Calculated properties

Crystal, Space group, System, Theory, Remark, Result, experiment
zircon-type LuPO4, I41/amd, at 4 GPa, HSE06+BSE, doubtful, exciton binding energy (lowest direct state) 2.270 eV; lowest bright exciton energy 5.994 eV; index of refraction at 589 nm (excitons included) 1.870, "LuPO4 (I41/amd) at ambient pressure: refractive index 1.855 (at 589 nm, along c)"
Na4H2O2BrCl, "Pm, no. 6", -, HSE06+BSE, -, exciton binding energy (lowest direct state) 0.814 eV; lowest bright exciton energy 4.076 eV; index of refraction at 589 nm (excitons included) 1.765, -
VPO5 (vanadyl phosphate), "P4/nmm, no. 129", -, G0W0+BSE, -, exciton binding energy (lowest direct state) 1.141 eV; lowest bright exciton energy 3.416 eV; index of refraction at 589 nm (excitons included) 2.002, -
LiScSSe, Cc, -, HSE06+BSE, -, exciton binding energy (lowest direct state) 0.755 eV; lowest bright exciton energy 2.882 eV; index of refraction at 589 nm (excitons included) 2.496, -
YCO3F, P-62m, -, HSE06+BSE, -, exciton binding energy (lowest direct state) 2.373 eV; index of refraction at 589 nm (excitons included) 1.848, -
LiC, Immm, -, HSE06+BSE, -, exciton binding energy (lowest direct state) 1.164 eV; index of refraction at 589 nm (excitons included) 1.996, -
CsK2InCl4, "P2/m, no. 10", -, HSE06+BSE, -, exciton binding energy (lowest direct state) 1.069 eV; lowest bright exciton energy 3.373 eV; index of refraction at 589 nm (excitons included) 1.979, -
GeCl3, "R-3, no. 148", -, HSE06+BSE, -, exciton binding energy (lowest direct state) 1.733 eV; lowest bright exciton energy 3.199 eV; index of refraction at 589 nm (excitons included) 1.819, -
BaAl2PbO6, "R-3, no. 148", -, HSE06+BSE, -, exciton binding energy (lowest direct state) 1.037 eV; lowest bright exciton energy 3.575 eV; index of refraction at 589 nm (excitons included) 1.910, -
AlBN2, "Cm, no. 8", at 3 GPa, HSE06+BSE, -, exciton binding energy (lowest direct state) 0.399 eV; lowest bright exciton energy 4.439 eV; index of refraction at 589 nm (excitons included) 2.324, -
HfSnO4, "I-4m2, no. 119", "+1.6% biaxial strain in the (110) plane, other dimensions held", HSE06+BSE, -, exciton binding energy (lowest direct state) 0.416 eV; lowest bright exciton energy 4.394 eV; index of refraction at 589 nm (excitons included) 2.065, -
NaC (sodium carbide), "Immm, no. 71", -, HSE06+BSE, -, exciton binding energy (lowest direct state) 1.563 eV; lowest bright exciton energy 4.124 eV; index of refraction at 589 nm (excitons included) 1.829, -